Formula, Space group, Case, Theory, Remark, Result
SiSn, Pmma, -, HSE06, -, calculated band gap Eg 0.19 eV
vanadium cobalt nickel silicide (V2CoNiSi2), P-4m2, "substitutional tantalum on the vanadium site, site fraction 1/8", r²SCAN, doubtful, DOS within ~0.4 eV of EF 0.487 states/eV per atom; spin polarisation near the Fermi level 76.72 %
Ge4Si3C3, Cm, -, r²SCAN+D3(BJ), -, DOS within ~0.4 eV of EF 0.164 states/eV per atom
magnesium tin oxide (Mg2Sn3O8), P63mc, "neutral magnesium vacancy (4-fold site), 26-atom supercell, referenced to the pure elements", r²SCAN, -, E_f 9.10 eV
intermetallic Ta2NbWMo2, Cmm2, "(010) surface plane, film 9.2 angstroms in thickness", PBEsol, -, mean nearest-neighbour distance 2.711 angstrom; z_max − z_min of the slab's atomic positions 6.902 angstrom; minimum distance between any two atoms 2.668 angstrom
indium aluminum nitride (InAlN2), Pna21, "(100) surface plane, film 14.3 angstroms in thickness", PBEsol, -, mean nearest-neighbour distance 1.920 angstrom; z_max − z_min of the slab's atomic positions 12.52 angstrom; minimum distance between any two atoms 1.766 angstrom
bismuth oxide (Bi2O3), R-3c, "(0001) surface plane, film 4.6 angstroms in thickness", r²SCAN, -, electron affinity (EA) 2.53 eV
In2CS, P3m1, "(11-20) surface plane, film 7.6 angstroms in thickness", PET-MAD-S 1.6 (machine-learned potential), -, γ_surf 0.85 J/m²
lanthanum niobium oxide (LaNbO4), I41/a, "(001) surface plane, film 11.7 angstroms in thickness", PBEsol, -, electron affinity (EA) 3.03 eV
SnPtTeSSe2, -, "neutral tin antisite on the tellurium site in a sheet, 36-site supercell", PBE, doubtful, E_vac − E_VBM 4.89 eV
Si3GeSn2, P1, "neutral Sn vacancy (site 3 of 4), 24-atom cell, from the pure elements", LDA, doubtful: it includes the strain energy of another functional's geometry, E_f 2.34 eV
tantalum titanium silicide (TaTiSi2), Cmmm, -, WC, doubtful: it includes the strain energy of another functional's geometry, enthalpy of formation -0.43 eV per atom
intermetallic Ta2MoCo, Fm-3m, "(110) surface plane, film 8.9 angstroms in thickness", PBE, -, mean nearest-neighbour distance 2.632 angstrom; z_max − z_min of the slab's atomic positions 6.597 angstrom; minimum distance between any two atoms 2.552 angstrom
perovskite-type RbNbO3, Amm2, "neutral niobium vacancy, 30-site supercell", PBE0@PBE, doubtful, calculated widest DOS gap near the Fermi level EF 3.754 eV
hafnium titanium silicide (HfTiSi4), C2/m, -, PBEsol, -, length of lattice vector a 15.61 angstrom; unit cell dimension b 3.592 angstrom; c 7.195 angstrom; mass density 6.281 g/cc; mean nearest-neighbour distance 2.510 angstrom; β (conventional cell) 117.4 °
InGaPSb, P3m1, "(11-20) surface plane, film 6.3 angstroms in thickness", LDA, doubtful: it includes the strain energy of another functional's geometry, γ_surf 0.63 J/m²